First-principles data

* GaIn3N4 (space group I-42m), temperature: 300: r2SCAN lattice thermal conductivity in its best direction at 300 K by the Boltzmann equation in r2SCAN 63.17 W/(m K), mean lattice thermal conductivity with one isotope of each element at 300 K by the Boltzmann equation in r2SCAN 62.63 W/(m K), share of the heat-carrying phonons' scattering that is by four-phonon collisions at 300 K by the Boltzmann equation in r2SCAN 5 %, free path beyond which half of the heat is carried at 300 K by the Boltzmann equation in r2SCAN 252.5 nm